Computed values

Compound & Symmetry & Case & Theory & Remark & Result \\
\hline
thorium rhenium boride ThReB4 & Cmmm, orthorhombic & electrons & r²SCAN with spin–orbit coupling & The undoped crystal's own electrons and holes change the coefficient by 10 μV/K or more up to 10²¹ per cm³ at 300 K, up to 10²¹ at 600 K and up to 10²¹ at 900 K, and the second set's often at heavier doping and lower temperature too. Those values hang on the overlap, and on giving electrons and holes the same relaxation time. r2SCAN can close a real gap. HSE06 gives these bands no gap & highest power factor over relaxation time (300 K) 0.77 ×10¹⁰ W/(m K² s); highest power factor over relaxation time (600 K) 1.8 ×10¹⁰ W/(m K² s); highest power factor over relaxation time (900 K) 2.8 ×10¹⁰ W/(m K² s) \\
ZrGeTe3Se & Cmc2_1, orthorhombic & holes & r²SCAN with spin–orbit coupling & The undoped crystal's own electrons and holes change the coefficient by 10 μV/K or more up to 10¹⁸ per cm³ at 600 K and up to 10¹⁹ at 900 K, and the second set's often at heavier doping and lower temperature too. Those values hang on the gap, and on giving electrons and holes the same relaxation time. r2SCAN usually makes a gap too narrow. HSE06 gives these bands a gap of 0.84 eV & Seebeck coefficient at 900 K (doping 1e+18 per cm³) 51 μV/K; Seebeck coefficient at 900 K (doping 1e+19 per cm³) 306 μV/K; Seebeck coefficient at 900 K (doping 1e+20 per cm³) 227 μV/K; Seebeck coefficient at 900 K (doping 1e+21 per cm³) 96 μV/K \\